Simulation summary

Within r²SCAN, a (001)-oriented Sc$_3$ZrCu$_4$ surface [P4/mmm] (top layer Sc, then Cu and Zr) is found to have a work function Φ of 3.30 eV.
Within r²SCAN, As on N's site next to interstitial Be in wurtzite GaN [P63mc] is found to have a complex binding energy for ($\mathrm{As_{N}}$–$\mathrm{Be_{i}}$)$^{2+}$ formed from $\mathrm{As_{N}}^{0}$ + $\mathrm{Be_{i}}^{2+}$ (> 0 is attractive) of 0.09 eV.
a (110)-oriented Zr$_2$TiAl surface [Fm-3m] (top layer Zr$_2$TiAl, then Zr$_2$TiAl) was studied in r²SCAN, where its work function Φ equals 3.97 eV.
a (10-10)-oriented LiClO$_4$·3H$_2$O surface [P6$_3$mc] (top layer a half-occupied layer of Li, then 2 H, from the bulk band edges) was studied in r²SCAN+rVV10, where its ionization potential equals 7.88 eV.